At the PBE+D3 level, the (001) surface of rock-salt AgCl (Fm-3m) (11.2 Å film) (remark: doubtful: it includes the strain energy of another functional's geometry) shows a γ_surf of 0.4 J m⁻².
At the vdW-DF level, the (11-20) surface of Ti2CN (R-3m) (7.6 Å film) (remark: doubtful: it includes the strain energy of another functional's geometry) shows a γ_surf of 3.2 J m⁻².
According to vdW-DF-C09, MgMnGe(100) surface (P4/nmm, no. 129) (3.9 Å film) (remark: doubtful: it includes the strain energy of another functional's geometry) has a γ_surf of 1.7 J m⁻².
At the SevenNet-0 (machine-learned potential) level, In₂Al₂S₅O(100) surface (C2, no. 5) (13.6 Å film) shows a γ_surf of 0.4 J m⁻².
In the lab, Au (fcc, Fm-3m) shows a mean surface energy of 1.4 J/m² (solid surface tension). At the DFT (PBE) level, 2H-gold(0001) surface (12.2 Å film) (remark: doubtful: it includes the strain energy of another functional's geometry) shows a γ_surf of 0.6 J m⁻².
At the DFT (PBE) level, wurtzite beryllium monoxide(112̄0) surface (13.5 Å film) (remark: doubtful: it includes the strain energy of another functional's geometry) shows a γ_surf of 1.8 J m⁻².
Measurements on SiO2 (amorphous) find a mean surface energy of 0.259 J/m² (296 K, surface in air, HF solution calorimetry). At the MACE-MPA-0 (machine-learned potential) level, the (001) surface of stishovite (SiO2) (P42/mnm) (6.7 Å film) shows a γ_surf of 2.7 J m⁻².
At the WC level, the (001) surface of rock-salt SnTe (Fm-3m) (12.6 Å film) (remark: doubtful: it includes the strain energy of another functional's geometry) shows a γ_surf of 0.2 J m⁻².
According to DFT (PBE), KLaTi₂O₆(100) surface (I4̄2m, no. 121) (8.2 Å film) (remark: doubtful: it includes the strain energy of another functional's geometry) has a γ_surf of 0.8 J m⁻².
Measurements on Ni (Fm-3m) find a mean surface energy of 2.3 J/m². At the DFT (PBE) level, the (001) surface of Ni (Fm-3m) (10.5 Å film) shows a γ_surf of 2.2 J m⁻².
At the DFT (PBE) level, the (110) surface plane of vacancy-ordered double perovskite caesium hexachloroplumbate(IV) (3.8 Å film) shows a γ_surf of 0.1 J m⁻².
According to MACE-MPA-0 (machine-learned potential), the (101) surface of Zr2Fe (I4/mcm) (6.3 Å film) has a γ_surf of 1.8 J m⁻².
Experiment gives ZrO2 (amorphous) a mean surface energy of 0.5 J/m² (surface in air, drop solution calorimetry). At the DFT (PBE) level, anatase-type zirconium(IV) oxide(001) surface (13.5 Å film) shows a γ_surf of 1.1 J m⁻².
According to DFT (PBEsol), AlB2-type CaGa₂(112̄0) surface (8.6 Å film) (remark: doubtful: it includes the strain energy of another functional's geometry) has a γ_surf of 1.1 J m⁻².
At the PBE+D3(BJ) level, cubic boron monophosphide(110) surface (9.6 Å film) (remark: doubtful: it includes the strain energy of another functional's geometry) shows a γ_surf of 2.4 J m⁻².
At the PET-OMAD-S (machine-learned potential) level, the (11-20) surface of W2CO (P3m1) (8.8 Å film) shows a γ_surf of 0.7 J m⁻².
At the vdW-DF level, InAlO₃(112̄0) surface (R3c, no. 161) (7.7 Å film) (remark: doubtful: it includes the strain energy of another functional's geometry) shows a γ_surf of 1.2 J m⁻².
According to rigid-ion Morse (force field), the (110) surface of Zn2SiO4 (I-42d) (12.4 Å film) has a γ_surf of 1.4 J m⁻².
At the DFT (PBE) level, CrMnTe₂(101̄0) surface (P3̄m1, no. 164) (10.6 Å film) (remark: doubtful: it includes the strain energy of another functional's geometry) shows a γ_surf of 0.5 J m⁻².
At the PBE+D3 level, Ga₂AlNAs₂(010) surface (Imm2, no. 44) (7.7 Å film) (remark: doubtful: it includes the strain energy of another functional's geometry) shows a γ_surf of 0.7 J m⁻².
As measured, Ag (Fm-3m) has a mean surface energy of 1.14 J/m² (crystal-vapour). At the DFT (PBEsol) level, 4H hexagonal metallic silver(0001) surface (16.3 Å film) shows a γ_surf of 1.0 J m⁻².
According to vdW-DF-cx, the (10-10) surface of wurtzite AlN (P63mc) (16.2 Å film) (remark: doubtful: it includes the strain energy of another functional's geometry) has a γ_surf of 2.7 J m⁻².
According to DFT-LDA, BeZnSTe(112̄0) surface (R3m, no. 160) (7.8 Å film) (remark: doubtful: it includes the strain energy of another functional's geometry) has a γ_surf of 0.2 J m⁻².
According to DFT (PBE), ZrTaMo(010) surface (Cmmm, no. 65) (20.8 Å film) has a γ_surf of 1.8 J m⁻².